r2SCAN+D3(BJ) run on Li2SrPbBi2 (P-3m1, No. 164) finished: CBM effective mass = 0.08 m₀